We ran r²SCAN on a neutral gold monovacancy (next to 6 Sb) in Au4GeSb3 [No. 221] (32-atom simulation cell) and found that its DOS near E_F (about ±0.4 eV) is 0.430 states/eV per atom.
We ran r2SCAN+SOC on a neutral Cs vacancy in Cs2AgPbCl6 [I4/mmm] (40-atom cell) and found that its DOS near E_F (about ±0.4 eV) is 0.160 states/eV per atom.
When a neutral H interstitial in Y4RuIr2 [R-3m] (28-atom cell) is calculated with r²SCAN, the DOS near E_F (about ±0.4 eV) is 0.473 states/eV per atom.
We ran HSE on a copper-on-titanium substitution in Ti3Sn [No. 221] (substitution level 1/24) and found that its DOS near E_F (about ±0.4 eV) is 0.884 states/eV per atom.
When a neutral iron monovacancy in FeIr2 [No. 11] (24-atom simulation cell) is calculated with GGA-PBEsol, the DOS near E_F (about ±0.4 eV) is 1.089 states/eV per atom, the electron spin polarization in an energy window around E_F is 1.13 %, the total spin magnetic moment of the cell is 1.843 μB and the max. atomic spin moment m_s is 2.436 μB.
We ran r²SCAN on a gold-on-niobium substitution in MAX-phase Nb2GaC (x_Au = 6.25%) and found that its DOS near E_F (about ±0.4 eV) is 0.394 states/eV per atom.
We ran GGA-PBEsol on a neutral niobium antisite on the titanium site (site 2 of 3) in NbTi5C6 [No. 10] (24-atom simulation cell) and found that its DOS near E_F (about ±0.4 eV) is 0.250 states/eV per atom.
We ran GGA-PBEsol on an arsenic-on-germanium substitution (site 2 of 4) in Sc2Nb3Ge3 [No. 38] (substitution level 1/12) and found that its DOS near E_F (about ±0.4 eV) is 0.542 states/eV per atom.
When Zr2CoNiGe2 [No. 26] is calculated with HISS, the DOS near E_F (about ±0.4 eV) is 0.352 states/eV per atom.
When Sc8C3NS3 [No. 166] is calculated with r²SCAN (remark: doubtful: the average over energy may be far from the value at the Fermi level itself, and can even change the other way), the DOS near E_F (about ±0.4 eV) is 0.295 states/eV per atom.
When a neutral Ge vacancy (site 1 of 5) in Ge5Si5C2 [P1] (48-atom cell) is calculated with SOGGA, the DOS near E_F (about ±0.4 eV) is 0.173 states/eV per atom.
When a neutral N interstitial in Ba3In3Ga2 [P63/mmc] (32-atom cell) is calculated with r2SCAN+SOC, the DOS near E_F (about ±0.4 eV) is 0.445 states/eV per atom.